According to HSE06 on r2SCAN geometries, an In atom (bonded to 3 O and 1 H; to 4 O without the defect; 1.77 Å from the defect) at an O vacancy holding one H (charge +1; as H on metal; the missing O was bonded to 1 In, 1 Ga and 1 Zn; nearest metals In at 2.0 Å, Zn at 2.0 Å, Ga at 3.4 Å, In at 3.6 Å and Zn at 4.1 Å) in low-density a-InGaZnO4 (ρ = 4.75 g/cm³) (remark: such values missed their lab check, which had only other elements; a learned potential made the glass) has a C_Q (e²qQ/h) of ¹¹⁵In of 392 MHz.

According to r2SCAN meta-GGA, an In atom (bonded to 7 O; 2.99 Å from the defect) at an O vacancy holding two H (charge +2; as one H on metal and a hydroxyl; the missing O was bonded to 3 In and 1 Zn; nearest metals Zn at 1.8 Å, In at 2.1 Å, In at 2.4 Å, In at 2.4 Å and Ga at 3.8 Å) in amorphous multicomponent oxide with In, Ga and Zn cations in a mole ratio of 2:1:1 (remark: such values missed their lab check, which had only other elements; a learned potential made the glass; the sign means little, as η is near 1) has a C_Q (e²qQ/h) of ¹¹⁵In of 156 MHz and a ηQ of 0.98.